[rev-vdW-DF2] atomic H on the Si/Ti-terminated TiSi(210) surface, axes b < c < a, the most weakly bound atom of an adsorbed layer of 10.3 H atoms/nm² (10 per cell), with the others left on the surface, most stable site: vibrational frequency of H in the fixed host (lowest of three modes) = 660 cm⁻¹, vibrational frequency of H in the fixed host (middle of three modes) = 750 cm⁻¹, vibrational frequency of H in the fixed host (highest of three modes) = 1445 cm⁻¹